Computed values

Compound  Space group  System  Method  Result
BaSrHfSnO6  Pmmm  -0.8% uniaxial strain along [010]  DFT-LDA  CBM effective mass 0.35 m0
hexagonal MoAs  No. 194  lattice fixed to that of CrAs  DFT (PBEsol)  mean nearest-neighbour (NN) spacing 2.489 Å; average of the 8 shortest interatomic distances from the Mo site 2.559 Å
BiSb3Se3Te3  -  sheet, +2.4% biaxial strain in its plane  MACE-MPA-0 (machine-learned potential)  strain energy 6.766 meV per atom; mean normal membrane stress (tension positive) 1.329 N/m
Ca2SnTiO6  P4/mmm  -  DFT (PBE)  E$_f$ -2.6 eV per atom